| Compound | Symmetry | Case | Method | Remark | Lowest charge state that is stable [e] |
|---|---|---|---|---|---|
| h-BN | - | Co_i | HSE06 hybrid DFT | a lower state may be missing; this method missed its lab check | -1 |
| α-quartz GeO2 | - | Ru_i | DD-RSH-CAM | a lower state may be missing; a further charge may be stable; this method missed its lab check | 0.00 |
| ZrHfO4 | P21 | W_Zr, alloy with ordered site occupancies | DD-RSH-CAM | the carriers may be the host's own; a charge may not be stable; a further charge may be stable | -4 |
| 4H-SiC | P63mc | Ca on C's site, on the 2b site with 4 Si neighbours at a mean 1.88 Å | HSE06 hybrid DFT | a further charge may be stable; a charge may not be stable | -2 |